Mg₃ZnSi₂O₈ in #166 / DFT (r2SCAN) (remark: without LO-TO splitting) / highest Γ-point phonon frequency: 833 cm⁻¹
Hf3PbO8 in Immm, -1% biaxial strain in the (001) plane / rev-vdW-DF2 / average volume per atom: 12.7 Å3/atom